First-principles data

With DFT-PBEsol, we obtain for Pt_Zn× in RhPt2Zn [I4/mmm] (32-site supercell, all Δμ = 0 relative to the elemental phases) a formation energy of 0.7 eV. With DFT-PBEsol, we obtain for the (110) surface of Pb2Sn4S3Se3 [P2/m] (10.8 Å film) an ionization potential of 4.6 eV. With DFT-r2SCAN, we obtain for Va_Mn× (next to 2 Al, 6 Mn and 6 V) in V5Mn6Al [Immm] (24-site supercell) (remark: doubtful) a density of states within about 0.4 eV of the Fermi level of 0.550 states/eV per atom, a spin polarisation near the Fermi level of -4.83 %, a net spin moment of the cell of 7.071 μB and a largest spin moment on one atom of 2.997 μB. With rSCAN, we obtain for Nb3V2N5 [Cm] a density of states within about 0.4 eV of the Fermi level of 0.185 states/eV per atom. Calculations on Ni6Mn5Fe [C2/m] with HSEsol yield a density of states within about 0.4 eV of the Fermi level of 0.318 states/eV per atom, a spin polarisation near the Fermi level of -32.62 % and a largest spin moment on one atom of 3.755 μB. Calculations on Se_Po× (site 2 of 2) in Cs3PoSe [P-6] (30-site supercell, all Δμ = 0 relative to the elemental phases) with PET-MAD-S 1.6 (machine-learned potential) yield a formation energy of -0.3 eV. With HISS, we obtain for SrCaNI [R-3m] a theoretical smallest direct gap of 3.605 eV and a hole mass (harmonic mean over directions) of 3.195 m_e. Calculations on Si_Ga in MnGa2SbO8 [Cmmm] (sublattice concentration 1/4) with HISS yield a density of states within about 0.4 eV of the Fermi level of 0.047 states/eV per atom, a spin polarisation near the Fermi level of 99.96 %, a net spin moment of the cell of 5 μB and a largest spin moment on one atom of 2.748 μB.